According to transition-state theory on optB88-vdW//r2SCAN+rVV10, the reaction imidazole → N2C3H3* + H* (by N-H scission) on amorphous Al2O3 with 7.2 OH per nm² (1.11 nm² cell, gas at 10 Pa) (remark: r2SCAN+rVV10 missed its lab check on sticking probabilities; one patch of a glass that a learned potential made; the slab has a lower form; with estimated vibrations) has a log10 of the rate constant of the reaction from the adsorbed state in s⁻¹ (250 °C) of -5.5. At the DD-RSH-CAM level, a Cr interstitial defect in Ga1 N1 (remark: a lower state may be missing; this method missed its lab check on levels) shows a zero phonon line (electron capture at charge +3) of 2.05 eV, a relaxation energy (electron capture at charge +3) of 0.80 eV, a mean phonon energy (electron capture at charge +3) of 77 meV, a lower bound on the Huang Rhys factor (electron capture at charge +3) of 10.4, a classical barrier to nonradiative capture (electron capture at charge +3) of 0.49 eV and an emission peak if radiative (electron capture at charge +3) of 1.25 eV. At the r2SCAN + a Boltzmann size-effect model level, NaTl-type LiZn ((111) single crystal, in-plane transport perpendicular to [10-1], fully diffuse surface scattering (p = 0)) (remark: not checked against measurements; its bulk resistivity comes from a calculation that missed its lab check) shows a thin-film resistivity at 295 K (5 nm thick) of 15.8 μΩ cm, a thin-film resistivity at 295 K (10 nm thick) of 11.5 μΩ cm and a thin-film resistivity at 295 K (20 nm thick) of 9.28 μΩ cm. At the PBE0-D3(BJ)//ωB97X-D3(BJ) level, the gas-phase dissociative ionization e⁻ + SnHF2 → SnHF + F⁺ + 2 e⁻ (remark: not checked against measurements) shows a thermochemical threshold energy at 0 K of 20.90 eV. At the HSE06 ΔSCF on r2SCAN+rVV10 geometries level, a Ta atom (in C6H20N4Ta; bonded to 4 N, and to N of the surface) of the adsorbed product of the step N-Ta(NMe2)4* + NH3 → N-Ta(NH2)(NMe2)3* + HNMe2 (earlier: Ta(NMe2)5 binds at N-H and loses NMe2 as HNMe2) on NH2/NH-terminated β-Si3N4(0001) with 6.0 NH2 nm⁻² and 6.0 NH nm⁻² (areal coverage of 0.67 per square nanometer) (remark: its lab check passed, but had no case like this; its calibration, in a metal, may not carry over; the product may have lower forms; less sure for a transition metal in a compound) shows a core-level Ta 4f7/2 binding energy (from the vacuum level of the adsorbate-free surface, calibrated to one measured line) of 28.65 eV. According to RPBE, the Σ83 (119)[1-10] symmetric tilt grain boundary in fluorite NiSi2 (remark: not checked against measurements) has a grain boundary energy of 0.766 J/m². At the B2GP-PLYP-D3(BJ)//ωB97X-D3(BJ) level, gaseous Ir(SiH3) (name: (silyl)iridium) (remark: not checked against measurements) shows a vertical ionization energy of 8.69 eV, an adiabatic ionization energy (the cation is rearranged) of 7.02 eV, an adiabatic electron affinity of 1.94 eV and an anion vertical detachment energy of 2.04 eV. At the r2SCAN level, an O atom (bonded to 2 In and 1 Ga; 3.87 Å from the defect) at interstitial H (charge -1; as H on metal; nearest metals In at 1.7 Å, Ga at 3.1 Å, Ga at 3.5 Å, Zn at 3.7 Å and Ga at 3.7 Å) in InGaZnO4 (amorphous, low density, 5.24 g/cm³) (remark: such values missed their lab check; a learned potential made the glass; usually not the lowest form at this charge) shows a quadrupole coupling C_Q of ¹⁷O of 3.95 MHz and a field-gradient asymmetry η of 0.69.